crystal	space group	system	method	remark	result
NaTl2AlF6 (sodium thallium aluminum fluoride)	R-3m	-	r²SCAN shifted to the HSE06 gap	-	optical absorption edge at 1 μm⁻¹ (direct transitions only) 6.02 eV; calculated absorption edge offset above Eg 0.06 eV; optical absorption edge at 10 μm⁻¹ (direct transitions only) 6.05 eV; 589 nm absorption coefficient due to k-conserving transitions 0.00 per μm; ideal solar cell efficiency for a 0.5 μm thick absorber with direct absorption only 0.0 %
Nb3Fe5B2 (niobium iron boride)	P4/mbm	-	DFT-r2SCAN	-	spontaneous magnetization 0.041 T; spin polarization at EF 9 %
NdPtSn intermetallic	P-62m	recoil-free γ-ray resonance absorption by tin-119	DFT-r2SCAN	-	chemical isomer shift of tin relative to SnO2 or CaSnO3 1.73 mm/s; Mössbauer quadrupole splitting of tin -0.65 mm/s; Vzz(Sn) 7.71 ×10²¹ V/m²; η of the EFG at Sn 0.29
Rb2K6Au2O (rubidium potassium gold oxide)	P-31m	-	DFT-r2SCAN	-	magnitude of e²qQ/h at the K site 4.86 MHz; highest NQR transition frequency for K 2.43 MHz; Vzz(O) 0.23 ×10²¹ V/m²; η of the EFG at O 0.04; magnitude of e²qQ/h at the O site 0.144 MHz; highest NQR transition frequency for O 0.043 MHz
C1 P1 Ti1 V1	P-6m2	-	DFT-r2SCAN	-	cell volume per atom 12 Å3/atom
Li2ZrN2 (lithium zirconium nitride)	P-3m1	-	DFT-r2SCAN	-	dE_g/dP 2.7 meV/GPa; calculated hydrostatic deformation potential of the gap (dE_g/dlnV) -0.37 eV; calculated logarithmic volume derivative of the minimum direct bandgap 0.14 eV; bulk modulus B 138 GPa
LaMg9Pt2	I41/amd	-	DFT-r2SCAN	-	density of states at the Fermi energy 0.58 per eV per atom
NiRhGe2	Pmn21	-	DFT-r2SCAN	-	reflectance at 450 nm 51 %; reflectance at 550 nm 52 %; reflectance at 633 nm 54 %; reflectance at 650 nm 54 %
C10H12AgAsF6N4	C2/c	-	r²SCAN+rVV10 shifted to the HSE06 gap	-	nb(589 nm) 1.55; index of refraction at 589 nm for light polarized 39° from the c-axis 1.80; refractive index at 589 nm in a direction 26° from the a axis 1.92
Mo4N3 (molybdenum nitride)	Imm2	-	DFT-r2SCAN	-	Im ε_inter at ħω = 3 eV 18; Im ε_inter at ħω = 5 eV 13
As3 Ba3 O1 Ta1	Pnma	-	r²SCAN+rVV10	-	As 4p orbital occupancy per atom 4.4; centroid of the occupied As 4p PDOS (E_VBM = 0) -1.29 eV; O 2p orbital occupancy per atom 4.9; centroid of the occupied O 2p PDOS (E_VBM = 0) -4.68 eV
C13H10FNO4S	Pc	-	r²SCAN+rVV10	-	average Bader volume of C 10.7 Å³; average Bader volume of H 5.9 Å³; average Bader volume of O 16.7 Å³; average Bader volume of N 7.0 Å³; average Bader volume of S 6.8 Å³; average Bader volume of F 15.2 Å³
SrIrAl6 intermetallic	P4/mmm	-	DFT-r2SCAN	-	total DOS at the Fermi energy calculated with SOC 0.33 per eV per atom
SrPt12B6 (strontium platinum boride)	R-3m	-	DFT-r2SCAN	-	CIELAB lightness L* 77; CIELAB a* 1; CIE 1976 b* coordinate 3; C*ab 3
KIn2Br3 (potassium indium bromide)	I4/mmm	-	r²SCAN+rVV10 shifted to the HSE06 gap	-	n(E ⊥ c) at 589 nm 2.58; index of refraction for c-polarized light (589 nm) 2.33
TiV3Ge2C2	P3m1	-	DFT-r2SCAN	-	density of states at the Fermi energy 0.48 per eV per atom
CsCu2Mn3Te6 (cesium copper manganese telluride)	C2/m	-	r²SCAN+rVV10	-	ΔEf -0.5 eV per atom
As3 Ni4 Se5	R3	-	DFT-r2SCAN	-	mean Bader charge on nickel atoms 0.37 e; mean Bader charge on arsenic atoms 0.09 e; mean Bader charge on selenium atoms -0.35 e
CaYCu2Ge2 (calcium yttrium copper germanide)	P-3m1	-	DFT-r2SCAN	-	reflectance at 450 nm 39 %; reflectance at 550 nm 58 %; reflectance at 633 nm 61 %; reflectance at 650 nm 60 %
C2 S1 Sc4 Si1	P-6m2	-	DFT-r2SCAN	-	mean Bader charge on scandium atoms 1.73 e; mean Bader charge on silicon atoms -1.18 e; mean Bader charge on carbon atoms -2.18 e; mean Bader charge on sulfur atoms -1.38 e
NaPb2RhO6	R3	-	DFT-r2SCAN	-	N_6s(EF) of Pb in states/(eV·Pb atom) 0.017; N_6p(EF) of Pb in states/(eV·Pb atom) 0.024; N_4d(EF) of Rh in states/(eV·Rh atom) 1.25; N_2p(EF) of O in states/(eV·O atom) 0.15
Ba8BiSb3At4	R-3m	-	r²SCAN+rVV10	-	Ba 5p orbital occupancy per atom 6.0; centroid of the occupied Ba 5p PDOS (E_VBM = 0) -13.33 eV; Bi 6s orbital occupancy per atom 1.8; centroid of the occupied Bi 6s PDOS (E_VBM = 0) -8.90 eV; Bi 6p orbital occupancy per atom 5.0; centroid of the occupied Bi 6p PDOS (E_VBM = 0) -0.36 eV
Sc2CuAg	P4/mmm	-	DFT-r2SCAN	-	shear modulus μ 38.4 GPa; elastic modulus 101 GPa; Poisson ratio 0.32; crystallographic density Dx 5.86 g/cm3; bulk modulus B 92.2 GPa; Ranganathan–Ostoja-Starzewski anisotropy index 0.43
Sr2BiAs2 (strontium bismuth arsenide)	P4/mbm	-	r²SCAN+rVV10	-	unscreened plasma energy of the conduction electrons 2.95 eV; lowest bare plasma energy over all polarisations 2.24 eV; lowest-energy plasmon 1.57 eV; optical transparency window width ΔE above the plasmon 0.00 eV; localized surface plasmon resonance quality factor −ε1/ε2 at 633 nm 0.46; fraction of incident sunlight absorbed by an opaque specimen 46 %
KSr3IrO6 (potassium strontium iridium oxide)	R-3c	-	DFT-r2SCAN	-	E_above_hull 0.0 meV atom⁻¹; atomization energy per atom 5.00 eV per atom; crystallographic density Dx 6.00 g/cm3; formation energy per atom including spin-orbit coupling -2.248 eV per atom
ZnNi9O10	P-1	-	r²SCAN+U	-	elastic stiffness constant C45 -2.6 GPa; elastic stiffness constant C46 -9.3 GPa; elastic stiffness constant C56 -4.9 GPa
Zr3Pd2CuAl3 intermetallic	P-62m	-	DFT-r2SCAN	-	mean Bader charge on zirconium atoms 1.58 e; mean Bader charge on palladium atoms -2.29 e; mean Bader charge on copper atoms -2.59 e; mean Bader charge on aluminum atoms 0.81 e
CsCu2PtCl8 (cesium copper platinum chloride)	R-3	-	r²SCAN+rVV10	-	total magnetic moment per atom 0.1 μB per atom
TlPbNdBr6 (thallium lead neodymium bromide)	P-31c	-	DFT-HSE06	4f levels left out	calculated smallest direct gap 4.36 eV
O12 P2 S1 Ta1 Y1	Cc	-	DFT-HSE06	-	calculated bandgap energy 4.8 eV
La6BiP2Te3	C2/m	-	r²SCAN+rVV10	-	DOS-weighted average of E − EF over occupied Bi 6p states -2.18 eV; P 3p orbital occupancy per atom 3.8; DOS-weighted average of E − EF over occupied P 3p states -2.65 eV; Te 5s orbital occupancy per atom 1.6; DOS-weighted average of E − EF over occupied Te 5s states -11.83 eV; Te 5p orbital occupancy per atom 4.4
Tl3Ca2USe6 (thallium calcium uranium selenide)	C2/m	-	r²SCAN+rVV10	-	Tl 6s orbital occupancy per atom 1.9; centroid of the occupied Tl 6s PDOS (E_VBM = 0) -4.19 eV; Tl 6p orbital occupancy per atom 1.0; U 6d orbital occupancy per atom 2.7; U 5f orbital occupancy per atom 2.8; centroid of the occupied U 5f PDOS (E_VBM = 0) -0.73 eV